Q: What does DFT-LDA give for willemite-II Si₃N₄ (remark: doubtful: it includes the strain energy of another functional's geometry)?
A: The energy relative to the P63/m structure is 79.19 meV/atom.

Q: What does DFT (PBEsol) give for Ge₃N₄ (I4̄3d) (remark: doubtful: it includes the strain energy of another functional's geometry)?
A: The energy relative to the P63/m structure is 48.42 meV/atom.

Q: What does LAK give for γ-Sn₃N₄ (remark: doubtful: it includes the strain energy of another functional's geometry)?
A: The energy relative to the P63/m structure is -82.09 meV/atom.